Computed values

Within WC, Cu3SeSCl2 (C2) (remark: doubtful: it includes the strain energy of another functional's geometry) is found to have a mixing enthalpy with respect to I213 Cu3Se2Cl2 and I213 Cu3S2Cl2 of -0.674 meV/atom. Within DFT-r2SCAN, Cu6SeS3Cl4 (R3) is found to have a mixing enthalpy with respect to I213 Cu3Se2Cl2 and I213 Cu3S2Cl2 of -0.442 meV/atom.